Sc2Se3, two-dimensional crystal by HISS => ionization energy 7.43 eV
CuGa4AlO8 [F-43m, No. 216], V_{Ga} (q = 0) defect, 28-atom host supercell by HSEsol (remark: doubtful: a missing or small moment may come from starting with too little spin, or none) => density of states within about 0.4 eV of the Fermi level 0.126 states/eV per atom
In6P2AsSb3 [Pm, No. 6], V_{Sb} (q = 0) defect (site 3 of 3), pure-element reservoirs, 24-atom supercell by LDA (remark: doubtful: it includes the strain energy of another functional's geometry) => defect formation energy 2.18 eV
Li2IrCl6 [R-3, No. 148] by optPBE-vdW => net moment 0.11 μB/atom
LiBSe2 [I-42d, No. 122] by HSE06 => energy of formation -0.65 eV/atom
Ca2Pd2Cu4P5 [I4/mmm] by MS0 => density of states within about 0.4 eV of the Fermi level 0.289 states/eV per atom
RbBiF6 (11-20) [R-3, No. 148], 7.8 Å thin film by r²SCAN+SOC => ionization energy 10.26 eV
CsNaCuP [P21/m, No. 11], Sn_{P} defect, 1 of 8 replaced by PBEsol => net spin moment of the cell 0.976 μB, largest spin moment on one atom 0.108 μB
La2MnRh3Sb4 [P-4m2, No. 115], Sb_{Rh} (q = 0) defect (4-fold site), 30-atom host supercell by PBEsol => density of states within about 0.4 eV of the Fermi level 0.538 states/eV per atom, spin polarisation near the Fermi level -21.69 %, net spin moment of the cell 10.36 μB, largest spin moment on one atom 3.523 μB
HfCuZn [P-62m, No. 189] by r²SCAN => density of states within about 0.2 eV of the Fermi level 0.530 states/eV per atom
Co2SiGe3 [Pn-3m] by PBEsol+DMFT => largest lasting moment of a d shell in the paramagnet 0.050 μB, largest instantaneous moment of a d shell 1.308 μB, mass enhancement of the quasiparticles 1.153
Ni2AgIn [P-6m2], Cu substituting for Ag (site 2 of 3), 1 in 9 by HSE06 => density of states within about 0.4 eV of the Fermi level 0.467 states/eV per atom